{"compound": "trigonal ordered Sn0.4375Ge0.5625", "space_group": "P3m1", "method": "GFN1-xTB (tight binding)", "volume [Å³ per atom]": 27.8}